formula  space group  system  method  result
Hg2Ti9B16  P-3m1, trigonal  -  DFT (r2SCAN)  density 6.36 g/cm³; energy above competing phases 7 meV/atom; cohesive energy 6.26 eV/atom; states at Fermi level 0.15 per eV per atom
Hf5H4S2  I4/mmm  face: (0 0 1)  DFT (r2SCAN)  share of the equilibrium shape on {001} 78 %